Phosphorus substituting for nitrogen (site 4 of 4) in CHfN4Zr4 [R3m] (dopant: P, 25%) was studied in DFT-PBEsol, where its density of states N(E) averaged over approximately E_F ± 0.4 eV equals 0.323 states/eV per atom.
BrCsI2Tl [P4/mmm] was studied in DFT (LDA), where its density of states N(E) averaged over approximately E_F ± 0.4 eV equals 0.199 states/eV per atom.
Within RPBE, silver substituting for magnesium in Al2IrMg [Fm-3m] (1 of 8 replaced) is found to have a density of states N(E) averaged over approximately E_F ± 0.4 eV of 0.269 states/eV per atom.
Within DFT-PBEsol, niobium substituting for molybdenum in MoSi2 (moly disilicide) [Fmmm] (biaxial ε_∥ = +0.75% on (110), doping level 1/9) is found to have a density of states N(E) averaged over approximately E_F ± 0.4 eV of 0.181 states/eV per atom.
Neutral silicon on the nickel site in NiRuSi2Ti2 [R-3m] (supercell size: 24 atoms) was studied in DFT (LDA), where its density of states N(E) averaged over approximately E_F ± 0.4 eV equals 0.546 states/eV per atom.
Al9Nb3Ti4 [P4/mmm] was studied in LAK, where its density of states N(E) averaged over approximately E_F ± 0.4 eV equals 0.553 states/eV per atom.
Within SCAN, Sn6V6Y [P6/mmm] is found to have a density of states N(E) averaged over approximately E_F ± 0.4 eV of 0.562 states/eV per atom.
Boron on a lattice site in BC8 germanium (1 of 32 replaced) was studied in DFT-PBE, where its density of states N(E) averaged over approximately E_F ± 0.4 eV equals 0.193 states/eV per atom.
Within DFT-PBE, neutral cobalt on the silicon site (next to 4 Ni) in CoNi3Si8 [Pmmm] (supercell size: 24 atoms) is found to have a density of states N(E) averaged over approximately E_F ± 0.4 eV of 0.388 states/eV per atom.
Within WC, a neutral silicon vacancy (site 2 of 4) in Si8TaW3 [C2/m] (supercell size: 36 atoms) is found to have a density of states N(E) averaged over approximately E_F ± 0.4 eV of 0.301 states/eV per atom.
A neutral niobium vacancy in NbS4W [P-6m2] (supercell size: 24 atoms) was studied in optB88-vdW, where its density of states N(E) averaged over approximately E_F ± 0.4 eV equals 0.276 states/eV per atom.
Indium substituting for aluminum (next to 7 Al and 5 Ti) in TiAl (titanium monoaluminide) [Pmmm] (1 of 12 replaced) was studied in DFT-PBEsol, where its density of states N(E) averaged over approximately E_F ± 0.4 eV equals 0.966 states/eV per atom.
Within DFT-PBE, ordered W0.75Mo0.25B2 [P3m1] is found to have a density of states N(E) averaged over approximately E_F ± 0.4 eV of 0.283 states/eV per atom.
Selenium substituting for chlorine in Cl2Sb2WZr [P-6m2] (dopant: Se, 12.5%) was studied in rev-vdW-DF2 (remark: doubtful: the cells may differ in a second way, such as a distortion that only some of them made, so their differences needn't come from the stated change), where its density of states N(E) averaged over approximately E_F ± 0.4 eV equals 0.464 states/eV per atom.
beta-Ti3Au [Pm-3n] was studied in WC, where its density of states N(E) averaged over approximately E_F ± 0.4 eV equals 1.132 states/eV per atom.
Gold substituting for copper in CuO2Sn [P4mm] (1 of 8 replaced) was studied in PBE+D3(BJ) (remark: doubtful), where its density of states N(E) averaged over approximately E_F ± 0.4 eV equals 0.380 states/eV per atom.
Within PW91, güggenite (Cu2MgO3) is found to have a density of states N(E) averaged over approximately E_F ± 0.4 eV of 0.370 states/eV per atom and a highest spin magnetic moment among all atomic sites of 0.002 μ_B. In the lab, it shows an ordered moment of 0.32 μB (for Cu, very low temperature).
A neutral hydrogen interstitial in MoSi2-type CuHf2 [I4/mmm] (27-atom simulation cell, -0.8% equibiaxial strain parallel to (001)) was studied in rev-vdW-DF2, where its density of states N(E) averaged over approximately E_F ± 0.4 eV equals 0.577 states/eV per atom.
Ir3Ni [Pm-3m] was studied in DFT (LDA), where its density of states N(E) averaged over approximately E_F ± 0.4 eV equals 1.460 states/eV per atom, its spin polarization near the Fermi level equals -1.97 % and its highest spin magnetic moment among all atomic sites equals 0.563 μ_B.
Within DFT-PBE, a neutral zinc vacancy in C15 Zn2Zr [Fd-3m] (supercell size: 24 atoms) (remark: doubtful) is found to have a density of states N(E) averaged over approximately E_F ± 0.4 eV of 1.020 states/eV per atom.
Tungsten substituting for molybdenum (site 3 of 4) in Mo4NbTa2 [Fmm2] (dopant: W, 25%) was studied in RPBE, where its density of states N(E) averaged over approximately E_F ± 0.4 eV equals 0.653 states/eV per atom.
Within DFT-PBEsol, neutral tungsten on the molybdenum site in ordered W0.5Mo0.5Si2 [Cmmm] (supercell size: 36 atoms) is found to have a density of states N(E) averaged over approximately E_F ± 0.4 eV of 0.125 states/eV per atom.
Within DFT-PBEsol, a neutral gallium vacancy (4-fold site) in Al2Ga2N3P [P3m1] (supercell size: 32 atoms) (remark: doubtful) is found to have a density of states N(E) averaged over approximately E_F ± 0.4 eV of 0.208 states/eV per atom.
A neutral nitrogen interstitial in Al2Rh [P4/mmm] (supercell size: 24 atoms) was studied in DFT (r2SCAN), where its density of states N(E) averaged over approximately E_F ± 0.4 eV equals 0.272 states/eV per atom.
Zr substituting for Ta in TaV4Cr [F-43m] (1 in 4) was studied in DFT (r2SCAN), where its density of states N(E) averaged over approximately E_F ± 0.4 eV equals 0.706 states/eV per atom.
P substituting for C in Si4C3Ge [P-43m] (1 in 12) was studied in DFT-PBE, where its density of states N(E) averaged over approximately E_F ± 0.4 eV equals 0.053 states/eV per atom.
Within optB88-vdW, scandium substituting for titanium in 1T-titanium(IV) selenide [P-3m1] (biaxial ε_∥ = -3.6% on (0001), doping level 1/9) is found to have a density of states N(E) averaged over approximately E_F ± 0.4 eV of 0.331 states/eV per atom.
Within optB88-vdW, nickel substituting for zinc (14-fold site) in Y2Zn17 [R-3m] (dopant: Ni, 5.88%) is found to have a density of states N(E) averaged over approximately E_F ± 0.4 eV of 0.354 states/eV per atom.
Oxygen substituting for carbon (site 1 of 3) in Al2C2TiW3 [P-3m1] (dopant: O, 8.33%) was studied in DFT-PBEsol, where its density of states N(E) averaged over approximately E_F ± 0.4 eV equals 0.492 states/eV per atom.
Within DFT-PBEsol, a neutral silver vacancy (next to 8 Ag and 4 Sn) in Ag6InSn [P4/mmm] (supercell size: 32 atoms) (remark: doubtful) is found to have a density of states N(E) averaged over approximately E_F ± 0.4 eV of 0.291 states/eV per atom.
ThB12 (thorium dodecaboride) [Fm-3m] was studied in DFT-PBEsol, where its density of states N(E) averaged over approximately E_F ± 0.4 eV equals 0.129 states/eV per atom.
CoCu [R-3m] was studied in SCAN, where its density of states N(E) averaged over approximately E_F ± 0.4 eV equals 0.543 states/eV per atom, its spin polarization near the Fermi level equals -50.12 % and its highest spin magnetic moment among all atomic sites equals 1.839 μ_B.